Compound & Space group & Case & Method & Remark & Result \\
\hline
LaY3Pd4O10 & Pm & +1.2% biaxial strain in the (001) plane & DFT (r2SCAN) & - & cell length a 6.555 Å; unit-cell parameter b 5.577 Å; c lattice constant 6.399 Å; density ρ 7.038 g/cm^3; ⟨d_NN⟩ 2.099 Å; shortest Pd–neighbor distance in the first coordination shell 2.014 Å \\
silver bismuthate & C2/m & - & DFT (LDA) & - & enthalpy of formation -0.82 eV atom⁻¹ \\
CaBi2HfO6 & R3 & - & DFT (PBEsol) & - & VRH shear modulus G 32.20 GPa; Hill-averaged Young's modulus 86.62 GPa; single-crystal elastic constant C11 167.8 GPa; single-crystal elastic constant C12 114.1 GPa; single-crystal elastic constant C13 53.40 GPa \\
La2MgZnN & P4/mmm & - & hybrid DFT (HSE06) & - & volume per atom 22.8 Å^3/atom \\
AgAlSeTe & I2_12_12_1 & - & DFT (PBEsol) & - & directional harmonic mean hole mass ⟨1/m_h*⟩⁻¹ 0.302 m0; VRH shear modulus G 17.23 GPa; Hill-averaged Young's modulus 46.70 GPa; Poisson's ratio ν_H in the Hill approximation 0.355; longitudinal wave velocity of the polycrystalline aggregate 3.816 km/s \\
barium aluminum niobate & Fm-3m & uniaxially strained by +3% along [111] & DFT (PBEsol) & without LO-TO splitting & highest optical phonon frequency at Γ 740 1/cm \\
LaCo2Al & R-3m & - & hybrid DFT (HSE06) & - & net magnetic moment μ 0.91 μ_B/atom \\
strontium peroxide & Immm & uniaxially strained by -1% along [100] & DFT (LDA) & - & strain-induced change in total energy 0.411 meV per atom; uniaxial stress (tension positive) -0.893 GPa \\
BaPt3 & R-3m & uniaxially strained by -1.5% along [11-20] & DFT (PBEsol) & - & volume per atom 23.8 Å^3/atom \\
GaAl4N2P3 & I-4m2 & +1.6% biaxial strain in the (001) plane & DFT (r2SCAN) & without LO-TO splitting & highest optical phonon frequency at Γ 597 1/cm \\
calcium iodide & R-3m & - & LDA+SOC & - & calculated direct band gap 3.595 eV \\
GaSiSb & P-3m1 & fixed GaGeSb cell & SevenNet-l3i5 (machine-learned potential) & - & lowest ω_opt(Γ) (< 0 if imaginary) 43.37 1/cm \\
VFe4AlSi2 & R-3m & - & vdW-DF3-opt2 & - & volume per atom 10.8 Å^3/atom \\
WRuIr2 & I-4m2 & - & hybrid DFT (HSE06) & - & volume per atom 14.2 Å^3/atom \\
TaMoRuPt & Pmmm & - & DFT (r2SCAN) & - & DOS within ~0.2 eV of E_F 0.696 states/eV per atom; mean carrier speed at the Fermi energy 5.891 10⁵ m/s \\
Ba2SrV2O8 & R-3m & - & AM05 & - & directional harmonic mean hole mass ⟨1/m_h*⟩⁻¹ 2.490 m0; Γ-point frequency of the computational cell's topmost phonon branch 890.5 1/cm \\